cubic scandium rhodium copper silicide ScRhCuSi (space group No. 216) | LDA (VWN) | electronic DOS in a window of about ±0.2 eV centered on the Fermi energy: 0.531 states/eV per atom | Fermi velocity averaged over the Fermi surface: 4.334 10⁵ m/s
orthorhombic La-Lu-Ni-Cu compound LaLuNiCu (space group No. 38) | DFT-PBEsol | ν (Hill average): 0.350 | isotropic aggregate VP: 3.364 km s⁻¹ | shear sound speed (polycrystalline): 1.616 km s⁻¹ | θD from the mean sound velocity: 197.2 K
monoclinic Cu2MnSnSSe3 (space group No. 8) | DFT (LDA) | V/N: 21.5 Å^3/atom
monoclinic W2S5O (space group No. 12) | DFT (r2SCAN) | ρ: 4.176 g/cm^3 | average nearest-neighbor distance: 2.108 Å | a-axis length: 8.034 Å | cell parameter along the b axis: 9.050 Å | c: 5.952 Å | conventional unit-cell parameter β: 91.63 degrees